{"compound": "Sc4ZrAg5", "space_group": "P4/mmm", "method": "PBEsol", "V/N [Å3/atom]": 19}
{"compound": "hexagonal AsCo6MgP3", "space_group": "P-6m2, No. 187", "system": "Fe_Co (4-fold site), 1/18 substitution", "method": "rev-vdW-DF2", "D(E) averaged from about 0.4 eV below to about 0.4 eV above E_F [states/eV per atom]": 0.651, "spin polarization P close to the Fermi level [%]": -0.31, "net spin magnetic moment per cell [μ_B]": 0.215, "largest single-site spin moment (m_max) [μ_B]": 0.043}